crystal; system; theory; remark; E_seg relative to a substitutional site in bulk TiN (negative if bound) [eV]
Cu on the Ti sublattice at the Σ5 symmetric tilt grain boundary with (310) boundary plane and [001] tilt axis in rock-salt TiN; solute at the most compressed Ti site of the GB, 1 atom per 0.57 nm²; r²SCAN; "not checked against measurements; the solute relaxes over 1 Å off that site"; -0.11